Computed values

1. YAgSe2 (P-421m): SCAN+rVV10 V/N 24.1 A^3/atom